Calculated properties

* non-crystalline InGaZnO4 formed by cooling at 270 kelvin per picosecond, In atom (bonded to 7 O at 2.14 to 2.36 Å), defect-free, melt-quenched sample 4: r2SCAN (remark: such values missed their lab check, which had only other elements; a learned potential made the glass; the sign means little, as η is near 1) ¹¹⁵In quadrupolar coupling constant C_Q 104 MHz, electric-field-gradient (EFG) asymmetry η 0.94